r2SCAN meta-GGA run on cubic HfRhPdSn (No. 216), neutral antisite tin on the rhodium sublattice, 32 atoms per supercell finished: mean radial displacement of the defect's first coordination shell (positive outward) = 0.160 Å, maximum host-atom displacement = 0.421 Å
r2SCAN meta-GGA run on hexagonal MgTa3B8 (No. 191), neutral vacant tantalum site (site 2 of 2), 48 atoms per supercell finished: mean radial displacement of the defect's first coordination shell (positive outward) = -0.063 Å, maximum host-atom displacement = 0.091 Å
HSE06 hybrid DFT run on tetragonal HfZrSn2S8 (No. 119), neutral antisite hafnium on the tin sublattice (site 1 of 2), 24 atoms per supercell finished: mean radial displacement of the defect's first coordination shell (positive outward) = -0.021 Å, maximum host-atom displacement = 0.075 Å
DFT (PBEsol) run on cubic TaMn4Zn (No. 216), neutral antisite manganese on the zinc sublattice, 24 atoms per supercell (remark: doubtful) finished: mean radial displacement of the defect's first coordination shell (positive outward) = -0.005 Å, maximum host-atom displacement = 0.013 Å
r2SCAN meta-GGA run on tetragonal Rb2HfClBr5 (No. 107), neutral vacant rubidium site, 36 atoms per supercell (remark: doubtful: the cell's symmetry or starting geometry may have kept it from a lower structure) finished: mean radial displacement of the defect's first coordination shell (positive outward) = 0.065 Å, maximum host-atom displacement = 0.169 Å
r2SCAN meta-GGA run on cubic NbV4In (No. 216), neutral antisite niobium on the indium sublattice, 24 atoms per supercell finished: mean radial displacement of the defect's first coordination shell (positive outward) = -0.057 Å, maximum host-atom displacement = 0.064 Å
r2SCAN meta-GGA run on orthorhombic CaYAu2Ga4 (No. 38), neutral antisite gold on the calcium sublattice, 32 atoms per supercell finished: mean radial displacement of the defect's first coordination shell (positive outward) = -0.035 Å, maximum host-atom displacement = 0.200 Å
r2SCAN meta-GGA run on monoclinic ZrTi4NbN6 (No. 10), neutral antisite niobium on the titanium sublattice (site 1 of 2), 24 atoms per supercell finished: mean radial displacement of the defect's first coordination shell (positive outward) = 0.057 Å, maximum host-atom displacement = 0.117 Å
r2SCAN+rVV10 run on SnPt2S2Se4 (C2/m), neutral Sn-on-Pt antisite, 27-atom cell finished: mean radial displacement of the defect's first coordination shell (positive outward) = 0.167 Å, maximum host-atom displacement = 0.198 Å
DFT (PBEsol) run on tetragonal Ti3MnPd4 (No. 123), neutral antisite manganese on the titanium sublattice (8-fold site), 32 atoms per supercell finished: mean radial displacement of the defect's first coordination shell (positive outward) = 0.012 Å, maximum host-atom displacement = 0.012 Å
r2SCAN meta-GGA run on monoclinic Pt11In5 (No. 10), neutral vacant platinum site (site 1 of 7), 32 atoms per supercell finished: mean radial displacement of the defect's first coordination shell (positive outward) = -0.047 Å, maximum host-atom displacement = 0.163 Å
r2SCAN meta-GGA run on orthorhombic YSc2Cu (No. 63), neutral vacant scandium site, 32 atoms per supercell (remark: doubtful: the result may have an error that comes from the set-up or the analysis) finished: mean radial displacement of the defect's first coordination shell (positive outward) = 0.003 Å
r2SCAN meta-GGA run on Be2Zn3S3Se2 (R3m), neutral Zn vacancy (next to 3 S and 1 Se), 70-atom cell finished: mean radial displacement of the defect's first coordination shell (positive outward) = -0.128 Å, maximum host-atom displacement = 0.189 Å
r2SCAN meta-GGA run on hexagonal KPbP (No. 186), neutral antisite potassium on the lead sublattice, 24 atoms per supercell finished: mean radial displacement of the defect's first coordination shell (positive outward) = 0.148 Å, maximum host-atom displacement = 0.211 Å
r2SCAN meta-GGA run on trigonal InAl3P2As2 (No. 156), neutral vacant arsenic site (next to 4 Al), 32 atoms per supercell finished: mean radial displacement of the defect's first coordination shell (positive outward) = -0.165 Å, maximum host-atom displacement = 0.453 Å
r2SCAN meta-GGA run on trigonal K2NaTa3O9 (No. 164), neutral vacant oxygen site (5-fold site), 45 atoms per supercell finished: mean radial displacement of the defect's first coordination shell (positive outward) = 0.228 Å, maximum host-atom displacement = 0.264 Å